1. corundum-type gallium oxide, manganese interstitial: r2SCAN meta-GGA minimum Mn–O interatomic distance in charge state +4 1.89 Å, minimum Mn–O interatomic distance in charge state +2 2.08 Å, minimum Mn–O interatomic distance in charge state +1 2.12 Å